| crystal | symmetry | theory | calculated bandgap energy [eV] |
|---|---|---|---|
| Mg2Zn3SSe4 | Cm | hybrid DFT (HSE06) | 2.9 |